Simulation summary

Mo(CH₃C(O)CHC(CH₂)O) adsorbate on the Mo(111) slab by RPBE//rev-vdW-DF2 (remark: the same calculation in rev-vdW-DF2 missed its lab check) -> ΔEf [Mo(s), CH₄(g), H₂O(g), H₂(g) reference] 5.13 eV
CH₃CH adsorbed on the Ru (101̄5) facet by r²SCAN+rVV10//rev-vdW-DF2 (remark: the same calculation in rev-vdW-DF2 missed its lab check) -> formation energy relative to CH₄(g) and H₂(g) 0.93 eV